| Formula | Symmetry | Case | Functional | Remark | Spin-up residual resistivity (spin parallel to the initial moments) [μΩ-cm] | Spin-down residual resistivity (spin antiparallel to the initial moments) [μΩ-cm] |
|---|---|---|---|---|---|---|
| Ti₅Si₃ | P6₃/mcm | random vacancies on the Ti sublattice, 6.2 per 100 lattice sites, or 10% of the Ti sites, begun with parallel moments, atoms at rest, averaged over directions | r²SCAN + Kubo-Greenwood on PBEsol geometries | the host has few or slow carriers, so it may be off severalfold; some moments ended antiparallel, which may not be the lowest order; this functional tends to overestimate metals' moments; relaxed without spin | 520 | 520 |
| Co₂Si | Pnma | random distribution of Co on the Si sublattice, 6.2 per 100 lattice sites, or 19% of the Si sites, begun with parallel moments, atoms at rest, averaged over directions | LDA + Kubo-Greenwood on PBEsol geometries | may be somewhat high, as the method gives the perfect crystal a resistivity too; unreliable and perhaps mostly an artifact, as the method gives even the perfect crystal a sizable resistivity; the host has few or slow carriers, so it may be off severalfold; functionals differ widely on it; any ferromagnetism of this host is weak, and may not be real | 160 | 370 |
| CoAl | Pm3̄m | anti-site disordering, long-range order parameter 0.51, where 1 is ordered and 0 random, begun with parallel moments, atoms at rest, averaged over directions | LDA + Kubo-Greenwood on PBEsol geometries | not checked against measurements; functionals differ widely on it; a cell changed shape, which a film might not allow | 230 | 450 |
| Ni₃Al | Pm3̄m | random vacancies on the Ni sublattice, 12.0 per 100 lattice sites, or 16% of the Ni sites, begun with parallel moments, atoms at rest, averaged over directions | LDA + Kubo-Greenwood on PBEsol geometries | spin-orbit coupling, which is left out, would probably raise it; any ferromagnetism of this host is weak, and may not be real; a cell changed shape, which a film might not allow | 130 | 130 |